Relaxed structures from a DFT study of a free-standing (101) film of 8 cation layers cut from polar orthorhombic (Pca21) ZrO2; polar axis c, with 2 × (O replaced by 2 F) on each face per 37 Å² cell

They can include metastable forms, forms that only their symmetry keeps from distorting, and reference structures, such as a clean host or a free molecule. Many lattices were held, and may come from another functional. Learned potentials proposed many of the starting structures, and made any amorphous part.

A film (8 F, 28 O and 16 Zr atoms), relaxed in r2SCAN+rVV10:
52
Lattice="5.0622 0 0 0 7.3253 0 0 0 30.2" pbc="T T F"
F 0.836 0.52 7.043
F 1.649 3.7 7.002
F 4.677 2.676 8.703
O 2.549 5.793 8.713
Zr 1.311 0.004 8.8
Zr 1.294 4.05 8.821
O 0.06 5.659 8.982
F 2.234 1.96 9.053
O 0.069 0.563 10.343
O 2.603 3.989 10.461
Zr 3.776 5.698 10.518
O 2.61 0.11 10.75
Zr 3.836 2.122 10.671
O 0.04 3.785 10.828
O 5.029 5.986 12.208
O 2.486 2.223 12.263
Zr 1.267 0.239 12.359
Zr 1.291 3.904 12.437
O 4.995 1.856 12.55
O 2.505 5.552 12.561
O 2.523 0.368 14.024
O 5.044 4.057 14.016
Zr 3.77 2.012 14.23
Zr 3.802 5.714 14.187
O 5.05 0.027 14.414
O 2.525 3.674 14.404
O 0 2.194 15.839
O 2.546 5.845 15.839
Zr 1.272 0.141 16.023
Zr 1.263 3.82 16.034
O 2.54 1.782 16.212
O 0.013 5.462 16.218
O 0.067 0.34 17.668
O 2.486 3.993 17.664
Zr 3.801 1.899 17.84
Zr 3.807 5.562 17.839
O 5.013 3.565 18.052
O 2.6 7.226 18.054
O 2.534 2.134 19.448
O 0.013 5.799 19.447
Zr 1.389 0.054 19.702
Zr 1.161 3.715 19.704
O 0.07 1.638 19.954
O 2.479 5.298 19.951
O 2.889 0.207 21.139
O 4.725 3.869 21.137
Zr 3.843 5.692 21.446
Zr 3.773 2.028 21.451
F 2.113 3.205 21.697
F 0.443 6.865 21.695
F 4.433 1.679 23.192
F 3.212 5.343 23.198

A film (8 F, 28 O and 16 Zr atoms), relaxed in r2SCAN+rVV10:
52
Lattice="5.0622 0 0 0 7.3253 0 0 0 30.4" pbc="T T F"
F 1.541 4.232 7.017
F 0.719 0.139 7.052
F 4.965 2.24 8.558
F 3.08 6.594 8.597
Zr 1.267 0.277 8.85
Zr 1.335 3.832 8.857
O 2.373 1.988 8.98
O 0.54 5.673 9.367
O 3.054 4.21 9.899
Zr 3.745 2.161 10.474
O 0.02 0.537 10.575
Zr 3.871 5.939 10.565
O 0.409 3.371 10.808
O 2.579 0.231 10.852
O 0.008 5.724 12.234
O 2.964 2.674 12.258
O 2.542 5.466 12.421
Zr 1.283 0.069 12.474
Zr 1.222 3.831 12.607
O 0.462 1.837 13.076
O 3.027 0.347 13.647
Zr 3.771 5.702 14.129
Zr 3.767 2.142 14.238
O 5.033 4.011 14.31
O 2.505 3.825 14.502
O 0.516 6.801 14.452
O 5.037 1.868 15.895
O 3.048 6.217 15.946
O 2.502 1.681 16.089
Zr 1.236 3.55 16.16
Zr 1.239 7.316 16.269
O 0.497 5.347 16.753
O 2.992 3.856 17.325
Zr 3.754 1.861 17.791
Zr 3.814 5.624 17.924
O 0.012 0.227 17.977
O 0.432 3.019 18.14
O 2.539 7.294 18.162
O 0.049 5.463 19.546
O 2.939 2.319 19.59
O 2.552 5.156 19.824
Zr 1.341 7.079 19.833
Zr 1.214 3.533 19.924
O 0.524 1.482 20.502
O 3.072 0.019 21.032
O 4.904 3.704 21.417
Zr 3.866 1.86 21.541
Zr 3.799 5.416 21.549
F 2.435 3.454 21.839
F 0.551 6.422 21.802
F 3.259 5.552 23.349
F 4.06 1.466 23.383
